Crystal; Space group; Method; Remark; Relative energy E_rel vs. the CuPt-type polymorph [meV atom⁻¹]
CuNi; Cmmm; DFT-PBE; doubtful: it includes the strain energy of another functional's geometry; 50.50
FePd; Pm-3m; DFT-PBEsol; "not the ground state; doubtful: it includes the strain energy of another functional's geometry"; 62.71